Task: estimate the HISS result for a neutral Sn(Ge) center in ordered LaCuGe0.5Sn0.5 (P-6m2) (24-atom cell).
Answer: density of electronic states g(E) within roughly 0.4 eV on either side of the Fermi level 0.244 states/eV per atom

Task: estimate the MACE-MPA-0+D3(BJ) (machine-learned potential) result for a (110)-oriented Zr3Sr2O8 surface (C2/m) (5.6 Å film).
Answer: surface energy per unit area 1.11 J m-2

Task: estimate the PBEsol result for a neutral Zn(Pt) center (site 1 of 3) in AlZn3Pt4Sr2 (P-4m2) (40-atom cell, from the pure elements).
Answer: formation enthalpy 1.17 eV

Task: estimate the PBEsol result for BeK2GeCl6 (R3).
Answer: a-axis length 7.010 Å, density ρ 2.104 g/cm³, average nearest-neighbor distance 2.339 Å and mean nearest-neighbour (NN) distance of potassium for a coordination number of 6 3.149 Å

Q: What does r2SCAN+D3(BJ)-ATM give for the (101) surface of La2Zr2O5Te2 (I4/mmm) (12.2 Å film)?
A: The surface energy per unit area is 0.87 J m-2.

Task: estimate the r2SCAN+rVV10 result for a Pd(Ru) center (site 3 of 3) in CoRu3Ca2B4 (P-4m2) (1 in 12).
Answer: substitution energy E_sub -0.30 eV

Q: What does rVV10 give for a two-dimensional crystal of BiSnSbTe4?
A: The calculated widest gap in the density of states around E_F is 0.651 eV and the calculated ε(lowest unoccupied) − ε(highest occupied) is 0.651 eV.

Task: estimate the PBEsol result for a neutral V(O) center (site 2 of 2) in Hf3La2O9 (I23) (28-atom cell, from the pure elements).
Answer: formation enthalpy 5.66 eV

Task: estimate the PET-OMAD-S (machine-learned potential) result for a (010)-oriented Mo3Ti surface (Immm) (6.6 Å film).
Answer: surface energy per unit area 2.81 J m-2

Task: estimate the r2SCAN result for Pd substituting for Au (site 2 of 3) in La2Au4Ga3Al (C222) (1 in 12).
Answer: a-axis length 6.261 Å, lattice constant b 6.325 Å, c-axis lattice parameter 10.46 Å, ⟨d⟩ from the doped site to its 4 NNs 2.567 Å and relative change in volume per atom -0.470 %

Task: estimate the r2SCAN result for Bi3GaAl2Cs3H3 (R3).
Answer: volume per atom 30.3 Å3/atom

Task: estimate the LDA result for TiMg7H16 (Fm-3m) (remark: doubtful: the run may have ended in a false, metastable or unconverged electronic or spin state).
Answer: density of electronic states g(E) within roughly 0.4 eV on either side of the Fermi level 0.192 states/eV per atom and maximum local spin moment 0.000 Bohr magnetons